DFT results

Compound	Case	Functional	Remark	h_O above the clean-surface top atomic plane [Å]	O–Si nearest-neighbour distance [Å]	O–Ni nearest-neighbour distance [Å]	Bader charge on O [e]
O penetration TS at NiSi(010) (Ni/Si-terminated)	b < a < c, O coverage 1.7 nm⁻², between the lowest-energy site at depth ≤ 2.15 Å and that at 2.15–4.3 Å	rev-vdW-DF2	the saddle leads to a state with a displaced host atom	-3.00	1.72	2.04	-1.54